SiOCN (amorphous, 11 at% H, model formula Si40O40N18C10H14), reaction Si-O + NH3 → Si-NH2 + H-O of one molecule with one Si-O bond, at one 1.68 Å bond picked for a low transition state, with the attacked Si bonded to 2 O, 1 N and 1 C, and the leaving O to 2 Si at an angle of 153° to the bond | transition-state theory on r2SCAN+rVV10 (remark: not checked against measurements; the glass is a bond-switching model; other bonds change too; the highest of 2 saddles; no tunnelling or back reaction) | log10 of the reaction rate per bond in s⁻¹ at 400 °C, in equilibrium with the gas at 1 bar 0.5 | log10 of the reaction rate per bond in s⁻¹ at 900 °C, in equilibrium with the gas at 1 bar 2.6
hydrogenated amorphous silicon carbonitride (SiCN:H) with 39% H (modelled as Si36N22C28H54), reaction Si-N + HBr → Si-Br + H-N of one molecule with one Si-N bond, at one 1.76 Å bond picked for a low transition state, with the attacked Si bonded to 1 H, 1 N and 2 C, and the leaving N to 3 Si at angles of 112° and 128° to the bond | transition-state theory on r2SCAN+rVV10 (remark: not checked against measurements; the glass is a bond-switching model; rough, as the saddle's unstable mode wasn't resolved; a higher saddle may lie on the way; no tunnelling or back reaction) | log10 of the reaction rate per bond in s⁻¹ at 400 °C, in equilibrium with the gas at 1 bar 2.3 | log10 of the reaction rate per bond in s⁻¹ at 900 °C, in equilibrium with the gas at 1 bar 3.5
amorphous InGaZnO4, reaction In-O + H2O → In-OH + H-O of one molecule with one In-O bond, at one 2.13 Å bond picked for a low transition state, with the attacked In bonded to 5 O, and the leaving O to 1 Ga and 2 In at angles of 94° and 120° to the bond | transition-state theory on r2SCAN+rVV10 (remark: not checked against measurements; a learned potential made the glass; other bonds change too; the search is unsure in glasses with a metal; the attacked bond doesn't fully break; no tunnelling or back reaction) | log10 of the reaction rate per bond in s⁻¹ at 400 °C, in equilibrium with the gas at 1 bar 4.9 | log10 of the reaction rate per bond in s⁻¹ at 900 °C, in equilibrium with the gas at 1 bar 4.9
amorphous Ta2O5, reaction Ta-O + H2O → Ta-OH + H-O of one molecule with one Ta-O bond, at one 1.81 Å bond picked as typical, with the attacked Ta bonded to 5 O, and the leaving O to 2 Ta at an angle of 141° to the bond | transition-state theory on r2SCAN+rVV10 (remark: not checked against measurements; a learned potential made the glass; other bonds change too; the search is unsure in glasses with a metal; the attacked bond doesn't fully break; no tunnelling or back reaction) | log10 of the reaction rate per bond in s⁻¹ at 400 °C, in equilibrium with the gas at 1 bar -2.4 | log10 of the reaction rate per bond in s⁻¹ at 900 °C, in equilibrium with the gas at 1 bar 0.7